Compound	Space group	Case	Theory	Remark	Result
InF3(C2H4) → InF2(C2H4) + F (gas phase)	-	-	r2SCAN-D4//ωB97X-D3(BJ)	not checked against measurements	bond dissociation energy (BDE) at 0 K 4.59 eV
dissociative ionization of gaseous Pt(CO)2(PF3) by electron impact to give Pt(CO)(PF3) + CO⁺ + 2 e⁻	-	-	ωB97M-V//ωB97X-D3(BJ)	not checked against measurements	thermochemical threshold at 0 K 15.32 eV
low-density a-InGaZnO4 model with ρ = 5.53 g·cm⁻³	-	Ga atom (bonded to 4 O; 3.60 Å from the defect) at an O vacancy (charge +2; the missing O was bonded to 2 In and 2 Zn; nearest metals In at 2.0 Å, Zn at 2.5 Å, In at 2.6 Å, Zn at 3.1 Å and Zn at 3.3 Å)	DFT-r2SCAN	such values missed their lab check; a learned potential made the glass; includes a lasting rearrangement of the glass	C_Q (e²qQ/h) of ⁷¹Ga 17.8 MHz; quadrupolar asymmetry 0.25
one adsorbed Fe atom on an Mo(110) substrate	-	-	r2SCAN+rVV10	this method missed its lab check on metal adatoms	energy change on adsorbing an isolated atom on the surface (negative if bound) -4.219 eV
the reaction SiH2OC(CH3)(CHC(CH3)(O))* → SiHOC(CH3)(CHC(CH3)(O))* + H* on Sc/Si-terminated ScSi(010) (axes c < a < b)	-	-	RPBE//rev-vdW-DF2	not checked against measurements; the program warned about an electronic state	energy of reaction with all species adsorbed separately -0.27 eV
loss of OAc from GeCl3(OAc) to give GeCl3 in the gas phase	-	-	B2GP-PLYP-D3(BJ)//ωB97X-D3(BJ)	not checked against measurements	bond dissociation energy (BDE) at 0 K 3.79 eV
MoSi2	I4/mmm	free-standing 0.8 nm diameter [100] nanowire, 12 atoms per repeat, as Mo4Si8	RPBE on rescaled r2SCAN geometries	this method missed its lab check on elements' work functions	work function 4.48 eV
disordered RuO2 layer on Ru(0001), with 3.8 OH per nm² (a model of ruthenium's native oxide)	-	reaction OH* + Hacac → acac* + H2O (Hacac = acetylacetone (enol)), 1.57 nm² cell	optB88-vdW//r2SCAN+rVV10	r2SCAN+rVV10 missed its lab check on barriers; an unconfirmed saddle; its electronic state is in doubt; one patch of a glass that a learned potential made	E_TS − E_IS, with the adsorbed state as initial state (IS) 0.73 eV; energy of the transition state with respect to the separated reactants -0.48 eV
2H-phase WSe2 (P63/mmc) with 2.08% N-for-Se substitution (dopant concentration 6.7×10²⁰ cm⁻³)	-	non-SOC calculation, bulk layered phase, ordered array of charge-neutral dopants, undoped lattice constants from r2SCAN+rVV10	TASK on r2SCAN+rVV10 geometries	not checked against measurements; its carriers are neither clearly free nor bound	energy of the conduction valley at 0.25 of the way from K to H relative to the band edge (undoped host) 0.097 eV; change on doping in the energy of the conduction valley at 0.25 of the way from K to H relative to the band edge -0.106 eV; depth of the valence valley at K below the valence band edge (undoped host) 0.222 eV
reaction Al(CH3CH(CH2)CH3)I2* → AlI2* + CH3CH(CH2)CH3* on Al-terminated θ-CuAl2(001)	-	-	rev-vdW-DF2	-	length of the breaking Al-C bond in the transition state 2.52 Å; imaginary frequency of the transition state (magnitude, rigid slab) 59 cm⁻¹; net Bader charge of the adsorbate at the transition state -0.69 e; ZPE correction to E_a,fwd -0.03 eV
Co/Si-terminated CoSi(100) with adsorbed CHNH	-	-	optB88-vdW//rev-vdW-DF2	the same calculation in rev-vdW-DF2 missed its lab check	ΔE_form with CH4, NH3 and H2 gases as the energy reference 1.13 eV
isolated slab with 8 metal-atom layers built from bulk ferroelectric Pca21 HfO2 in the (101) orientation	-	top and bottom surfaces each with 3 adsorbed H2O per 36 Å² cell, polar direction c	r2SCAN+rVV10	not checked against measurements; it may have no barrier to the lower form; only metastable	cation interlayer relaxation Δd_1,2 vs. bulk (counted from the P+ surface) -11.9 %; cation interlayer relaxation Δd_2,3 vs. bulk (counted from the P+ surface) 3.8 %; cation interlayer relaxation Δd_3,4 vs. bulk (counted from the P+ surface) 0.1 %; cation interlayer relaxation Δd_4,5 vs. bulk (counted from the P+ surface) 1.4 %; cation interlayer relaxation Δd_5,6 vs. bulk (counted from the P+ surface) 1.6 %; cation interlayer relaxation Δd_6,7 vs. bulk (counted from the P+ surface) 0.0 %
non-crystalline In–Ga–Zn oxide with [In]:[Ga]:[Zn] = 2:3:1	-	O atom (bonded to 2 In and 1 Ga; to 3 In and 1 Ga without the defect; 2.13 Å from the defect) at an O vacancy (charge 0; the missing O was bonded to 1 In and 2 Ga; nearest metals In at 1.4 Å, Ga at 2.0 Å, Ga at 2.5 Å, Zn at 3.5 Å and Ga at 3.5 Å)	DFT-r2SCAN	not checked against measurements; a learned potential made the glass; with the core hole its sign may differ	O 1s binding energy shift without final-state effects, relative to the O average in the defect-free film -0.06 eV; defect-induced initial-state shift in the O 1s binding energy of the same atom -0.12 eV
Ta3B2	#127	-	DFT-PBEsol	not checked against measurements	(ρ₀λ)_a, constant mean free path 17.2 ×10⁻¹⁶ Ω m²; (ρ₀λ)_c, constant mean free path 11.0 ×10⁻¹⁶ Ω m²; direction-averaged ρ₀λ product (constant mean free path approximation) 14.5 ×10⁻¹⁶ Ω m²
reaction Ru(acac)3(g) + 3/2 CH3CH(CH3)OH(g) → Ru(s) + 3/2 CH3C(CH3)O(g) + 6 C2H4(g) + 3 CO2(g)	-	acac: acetylacetonate	rev-vdW-DF2	this method missed its lab check, putting depositions too far uphill	electronic contribution to the reaction energy 4.11 eV; Δ_rG at 200 °C, p_i = 1 bar for every gas -2.57 eV; Δ_rG at 300 °C, p_i = 1 bar for every gas -3.83 eV; Δ_rG at 400 °C, p_i = 1 bar for every gas -5.07 eV
substitutional Ir at a site 2.1 Å below the Cu(111) surface	-	-	rev-vdW-DF2	-	z(Ir) − z(top atoms of clean surface) -2.03 Å; Ir off-centering distance 0.03 Å; shortest Ir–Cu distance 2.55 Å; QTAIM charge of Ir -0.55 e; largest atomic displacement in the host lattice 0.05 Å
gaseous SeMeBr	-	name: bromo(methyl)selenium	ωB97M-V//ωB97X-D3(BJ)	-	Se 4p contribution to the hole orbital after ionisation without geometry relaxation 77 %; Br 4p contribution to the hole orbital after ionisation without geometry relaxation 19 %; r_rms of the orbital vacated on vertical ionisation 1.7 Å
CHCHCCHCHC* dissociation to CCHCHCCHC* + H* at the (111) surface of nickel	-	-	rev-vdW-DF2	-	length of the breaking C-H bond in the transition state 1.75 Å; imaginary frequency of the transition state (magnitude, rigid slab) 742 cm⁻¹; net Bader charge of the adsorbate at the transition state -1.03 e; ZPE correction to E_a,fwd -0.13 eV
star-C4 adsorbed on Al-terminated γ-TiAl(110)	-	star-C4: three bare carbon atoms around a fourth	optB88-vdW//rev-vdW-DF2	the same calculation in rev-vdW-DF2 missed its lab check	energy of formation from CH4(g) and H2(g) 5.18 eV
amorphous In-Ga-Zn oxide (In:Ga:Zn = 2:1:2)	-	O atom (bonded to 2 In and 2 Zn; 3.47 Å from the defect) at an O vacancy holding two H (charge 0; as two H on metals; the missing O was bonded to 3 In and 1 Ga; nearest metals Ga at 1.9 Å, In at 2.3 Å, In at 2.6 Å, In at 2.6 Å and Ga at 3.3 Å)	HSE06 on r2SCAN geometries	such values missed their lab check; a learned potential made the glass	C_Q (e²qQ/h) of ¹⁷O -2.43 MHz
sapphire (Al2O3)	-	substitutional As on the Al site, global-minimum configuration found for each charge state	DD-r2SCAN	not checked against measurements	minimum eigenvalue of the elastic dipole tensor P(q = +2), electron chemical potential at the VBM (positive for a defect that expands the host) -2.2 eV; intermediate principal value of the force dipole tensor (elastic dipole, positive for dilation of the crystal) in the +2 charge state, E_F at the valence band top -2.2 eV; highest elastic dipole principal value for the defect with charge +2, Fermi level at the top of the valence band (expansion positive) 14.5 eV
the gas-phase reaction Ti(NEtMe)(OMe)3 → Ti(OMe)3 + NEtMe	-	-	a collision-limit estimate on ωB97M-V//PBE0-D3(BJ)	not checked against measurements; unsure, as CCSD(T) disagrees	log10 of the upper limit to the high-pressure-limit rate constant (s⁻¹) at 200 °C -8.9; log10 of the upper limit to the high-pressure-limit rate constant (s⁻¹) at 300 °C -3.6; log10 of the upper limit to the high-pressure-limit rate constant (s⁻¹) at 400 °C 0.1
non-crystalline In–Ga–Zn oxide with [In]:[Ga]:[Zn] = 3:1:1	-	Ga atom (bonded to 4 O; 3.14 Å from the defect) at an O vacancy holding one H (charge +1; as H on metal; the missing O was bonded to 2 In and 2 Zn; nearest metals Zn at 1.8 Å, In at 2.2 Å, Zn at 2.6 Å, In at 3.1 Å and Ga at 3.1 Å)	HSE06 on r2SCAN geometries	such values missed their lab check; a learned potential made the glass	C_Q (e²qQ/h) of ⁷¹Ga 9.4 MHz
tungstenite (WS2)	#194	substitutional Si on the W site	r2SCAN+rVV10	this charge state isn't settled	minimum Si–S interatomic distance in charge state 0 2.21 Å; off-center distance of the Si dopant, charge state 0 0.55 Å